Computed values

- PuMnRbCl₆ (P3̄1c, No. 163): r²SCAN+U mean Bader charge (Rb) 0.90 e, mean Bader charge (Mn) 1.47 e, mean Bader charge (Pu) 2.07 e, mean Bader charge (Cl) -0.74 e
- VCrGa (C2/m): r2SCAN mean Bader charge (V) 0.54 e, mean Bader charge (Cr) -0.01 e, mean Bader charge (Ga) -0.53 e
- HoCo2Si2 (I4/mmm): r2SCAN mean Bader charge (Ho) 1.63 e, mean Bader charge (Co) -0.65 e, mean Bader charge (Si) -0.16 e
- Ag₄Mg₅Sc (P4/mmm, No. 123): r2SCAN mean Bader charge (Sc) 0.77 e, mean Bader charge (Mg) 1.16 e, mean Bader charge (Ag) -1.64 e
- NpNaP₂O₇ (C2, No. 5): r²SCAN+U mean Bader charge (Na) 0.91 e, mean Bader charge (Np) 2.31 e, mean Bader charge (P) 3.88 e, mean Bader charge (O) -1.57 e
- CdLi₄ (C2/m, No. 12): r2SCAN mean Bader charge (Li) 0.84 e, mean Bader charge (Cd) -3.35 e
- V₂Sc₃Si₃ (P6₃/mcm, No. 193): r2SCAN mean Bader charge (Sc) 1.37 e, mean Bader charge (V) 0.75 e, mean Bader charge (Si) -1.75 e
- CaYON (P4/mmm): r2SCAN mean Bader charge (Ca) 1.48 e, mean Bader charge (Y) 2.01 e, mean Bader charge (O) -1.52 e, mean Bader charge (N) -1.98 e